When Sc3SbIn2F14 (space group Imm2) is calculated with r2SCAN, the computed band gap Eg is 4.05 eV.
When PdRb2SSe (space group Imm2) is calculated with PBEsol, the computed band gap Eg is 0.93 eV.
We ran SCAN on AlB4N5 (space group Imm2) (remark: doubtful: it includes the strain energy of another functional's geometry) and found that its ΔHf is -1.26 eV per atom.
When Pb3MgS2SeTe (space group I4mm) (+1.6% axial strain in the [110] direction) is calculated with r2SCAN, the lattice parameter along the a axis is 6.036 Å, the c is 24.96 Å, the D_calc is 6.697 g/cm3, the mean distance to the closest neighbouring atom is 2.772 Å, the shortest Mg–X distance (X in the first shell) is 2.461 Å and the d_max from Mg to its first coordination shell is 2.580 Å.
We ran r²SCAN50 on Ag2ZnSnS4 (silver zinc tin sulfide) (space group Aem2) and found that its computed band gap Eg is 3.84 eV.
When ZrS3 (zirconium sulfide) (space group Cmcm) (+1% axial strain in the [001] direction) is calculated with r²SCAN+D3(BJ), the average electron effective mass is 0.81 m_0.
When ZnGaAlS4 (zinc gallium aluminum sulfide) (space group I-4) (2 GPa) is calculated with PBEsol, the frequency of the lowest Γ-point optical mode (negative values denote imaginary frequencies) is 105.4 cm⁻¹.
We ran r2SCAN on TiFe2In (space group P4/mmm) (remark: doubtful: it relaxed to a cell whose proportions differ from the given one's by over 8%) and found that its frequency of the lowest Γ-point optical mode (negative values denote imaginary frequencies) is 103.2 cm⁻¹.